Calculated properties

With r2SCAN meta-GGA, we obtain for Pt2SrBa2 (C2/m, #12) a mean imaginary part of the interband dielectric function from 800 to 2500 nm of 19.
Calculations on Zr2As5 (Cmcm, #63) with r2SCAN+rVV10 yield a mean imaginary part of the interband dielectric function from 800 to 2500 nm of 31.
Calculations on BiZr5 (Cmmm, #65) with r2SCAN meta-GGA yield a mean imaginary part of the interband dielectric function from 800 to 2500 nm of 47.
With r2SCAN meta-GGA, we obtain for Ga2FeNb6 (P-62m, #189) a mean imaginary part of the interband dielectric function from 800 to 2500 nm of 48.
With r2SCAN meta-GGA, we obtain for La2Au3InAl4 (P-4m2) a mean imaginary part of the interband dielectric function from 800 to 2500 nm of 25.
Calculations on La2SnP (Cmcm) with r2SCAN+rVV10 yield a mean imaginary part of the interband dielectric function from 800 to 2500 nm of 14.
Calculations on VPd6Pt2 (Fmmm) with r2SCAN meta-GGA yield a mean imaginary part of the interband dielectric function from 800 to 2500 nm of 80.
With r2SCAN meta-GGA, we obtain for ScHfPt4Ga2 (P-6m2) a mean imaginary part of the interband dielectric function from 800 to 2500 nm of 26.
With r2SCAN meta-GGA, we obtain for Hf3Mn (Immm) a mean imaginary part of the interband dielectric function from 800 to 2500 nm of 30.
With r2SCAN meta-GGA, we obtain for Au2PdMn (P4/mmm, #123) a mean imaginary part of the interband dielectric function from 800 to 2500 nm of 24.
With r2SCAN meta-GGA, we obtain for PtPd3Sb (C2/m, #12) a mean imaginary part of the interband dielectric function from 800 to 2500 nm of 44.
With r2SCAN meta-GGA, we obtain for CaAu10Zn2 (Fmmm) a mean imaginary part of the interband dielectric function from 800 to 2500 nm of 52.